First-principles data

With rev-vdW-DF2, we obtain for H2* → 2 H* on Cp-precovered Mo(110) (1.7 Cp/nm²) (1.75 nm² cell) (remark: this method missed its lab check on clean surfaces' barriers; the clean surface's cell may differ in width) an E_TS(covered) − E_TS(clean), both relative to the gas phase of 0.02 eV.
Calculations on Li on the Ga site in rhombohedral ZnInGaO4 (indium gallium zinc oxide) (R3m) (ordered model, charge -2, no free-carrier scattering, 1e20 defects/cm³, averaged over directions) with r2SCAN + T-matrix and Boltzmann transport (remark: this method missed its lab check on dopants that give free carriers; the defect's scattering is probably a little low; the real, disordered material conducts heat much less well) yield a κ_L (300 K, defect IFC perturbation only) of 20.2 W/(m·K).
Calculations on the gas-phase reaction Se(tBu)2 → SeH(tBu) + Me2C=CH2 with ωB97M-V//PBE0-D3(BJ) (remark: not checked against measurements) yield a 298 K reaction enthalpy of 67.1 kJ mol⁻¹, a Gibbs free energy change of the reaction at 298 K and 1 bar of 10 kJ mol⁻¹, a Gibbs free energy change of the reaction at 500 K and 1 bar of -30 kJ mol⁻¹ and a Gibbs free energy change of the reaction at 700 K and 1 bar of -69 kJ mol⁻¹.
With dielectric-dependent range-separated hybrid r2SCAN, we obtain for La_W defect in a free-standing 2H-WSe2 monolayer (remark: such values missed their lab check) a (-/2-) CTL above the VBM of 2.05 eV, a (-/2-) CTL below the CBM of 0.52 eV and a (-1/-2) charge transition level relative to the vacuum level of -3.71 eV.
With PBE0-D3(BJ)/SMD//B3LYP-D4, we obtain for the aqueous cleavage of the Si-O bond of Si(OH)3-OSiH3 (a cluster model of SiO2) by H2O2 (keeping its O-O bond) (3 further explicit waters, etchant at 1 mol/L, associative path) (remark: this method missed its lab check) a G_rel of the reactant complex (RC) at 25 °C, with the infinitely separated reactants set to zero of 13.5 kJ mol⁻¹, a free energy of the adduct intermediate relative to the isolated reactants at 25 °C of 75.9 kJ mol⁻¹, a Gibbs energy of the Si–O cleavage/H-transfer transition state TS2 at 25 °C relative to the reactants at infinite separation of 94.7 kJ mol⁻¹ and a Gibbs free energy of the product complex relative to the separated reactants at 25 °C of 43.2 kJ mol⁻¹.
Calculations on TiBr4 adsorbed on amorphous Al2O3 with 7.2 OH per nm² (coverage 0.90 per nm², intact) with rev-vdW-DF2//r2SCAN+rVV10 (remark: not checked against measurements; partly dissociated, with a bond stretched by over 18%; one small patch, and a learned potential made the glass; the surface is metastable, as it has a lower form; a bond of the surface opens) yield a ΔE_ads (negative means binding) of -1.32 eV.
With LC-ωPBE-D3(BJ)/SMD//B3LYP-D4, we obtain for HO2⁻-induced Si–O scission in Si(OSiH3)2F-OSiH3 (a cluster mimicking SiO2) in aqueous medium via a pathway that preserves the reagent's O–O bond (3 further explicit waters, etchant at 1 mol/L, associative path) (remark: this method missed its lab check) a G_rel of the reactant complex (RC) at 25 °C, with the infinitely separated reactants set to zero of 26.6 kJ mol⁻¹, a ΔG_TS1 relative to the sum of the isolated reactants (Si–O bond making, T = 25 °C) of 33.9 kJ mol⁻¹, a free energy of the adduct intermediate relative to the isolated reactants at 25 °C of -13.3 kJ mol⁻¹, a Gibbs energy of the Si–O cleavage/H-transfer transition state TS2 at 25 °C relative to the reactants at infinite separation of 52.4 kJ mol⁻¹ and a Gibbs free energy of the product complex relative to the separated reactants at 25 °C of -8.9 kJ mol⁻¹.
With r2SCAN meta-GGA, we obtain for a single interstitial K atom in a-GeO2 (charge +1, mean over cells' lowest sites) (remark: this method missed its lab check; a learned potential made the glass) a distance from K to its nearest neighbor of 2.88 angstrom.
Calculations on the gas-phase reaction [ZnMe(NMe2)]2 → 2 ZnMe(NMe2) with ωB97M-V//PBE0-D3(BJ) (remark: not checked against measurements) yield a Δ_dissH(298 K) of 123.9 kJ mol⁻¹, a Gibbs free energy change of the reaction at 298 K and 1 bar of 72 kJ mol⁻¹, a Gibbs free energy change of the reaction at 500 K and 1 bar of 36 kJ mol⁻¹ and a Gibbs free energy change of the reaction at 700 K and 1 bar of 0.0 kJ mol⁻¹.
Calculations on bulk GaN (P63mc) in which silicon occupies 2.78% of the gallium positions (impurity density 1.2×10²¹ cm⁻³) (periodic array of neutral dopants, at the undoped r2SCAN lattice, no spin-orbit coupling) with HSE06 on r2SCAN geometries (remark: not checked against measurements) yield a valence-band shift ΔE_v relative to the undoped crystal, aligned at the host cores of -0.049 eV, a remaining spectral weight at the top of the valence band of 93 %, a proportion of the VBM wavefunction residing on Si of 0.2 %, a conduction-band shift ΔE_c relative to the undoped crystal, aligned at the host cores of -0.176 eV, a Bloch character retained by the conduction band edge of 99 % and a fraction of the conduction band edge state on silicon of 0.9 %.
With PBEsol on r2SCAN geometries, we obtain for slip by 1/2[1-10] on (111) in cubic AlAs (aluminum arsenide) (F-43m) (in the shuffle set, with 2×10²⁰ free holes per cm³) (remark: not checked against measurements) an unstable SFE with out-of-plane relaxation only of 1011 mJ/m².
With rev-vdW-DF2, we obtain for the reaction Ir(EtCp)(cod)* → Ir(EtCp)* + cod* on Ir(111) precovered with 7.4 O per nm² (1.61 nm² cell, cod: 1,5-cyclooctadiene) (remark: this method missed its lab check on clean surfaces' barriers; DFT didn't follow the whole path; it binds differently on the clean surface; the clean surface's value is doubtful) an E_TS(covered) − E_TS(clean), both relative to the gas phase of 0.20 eV.
With ωB97M-V/SMD//B3LYP-D4, we obtain for HF2⁻-mediated Si–N bond breaking in the Si(NH2)2F-NH2 cluster model of silicon nitride in water (3 further explicit waters, etchant at 1 mol/L, associative path) (remark: this method missed its lab check; ωB97M-V's Si-N barriers are far below those from measured etch rates) a contribution of the gas-phase electronic energy to Δ‡G at T = 25 °C of -37.3 kJ mol⁻¹, an implicit solvation contribution to the free energy barrier at 25 °C of 9.0 kJ mol⁻¹, a zero-point vibrational energy (ZPVE) contribution to the Gibbs energy of activation at 25 °C of 17.8 kJ mol⁻¹, a thermal enthalpy term in the activation free energy at 25 °C of -0.1 kJ mol⁻¹ and a −TΔS contribution to ΔG‡ at 25 °C of 49.7 kJ mol⁻¹.
Calculations on the gas-phase reaction S(OEt)2 → SH(OEt) + MeCHO with r2SCAN-D4//PBE0-D3(BJ) (remark: not checked against measurements) yield a 298 K reaction enthalpy of 21.1 kJ mol⁻¹.
Calculations on the gas-phase reaction Sc(N(CH3)2)3 → Sc(N(CH3)2)2 + N(CH3)2 with a collision-limit estimate on r2SCAN-D4//PBE0-D3(BJ) with Lindemann falloff (remark: not checked against measurements) yield a log10 of the upper limit to the rate constant in s⁻¹ at 300 °C in 100 Pa of N2 of -10.9.
Calculations on wurtzite AlN with 8.33% Zn and 8.33% Hf on the cation sublattice (stress-free, one quasi-random Al40Zn4Hf4N48 cell, uniform polarization reversal through the layered hexagonal structure) with r2SCAN+rVV10 yield a mean displacement of the anion sublattice relative to the cation sublattice of 1.142 angstrom and an effective anion charge averaged over the switching path of -2.97 e.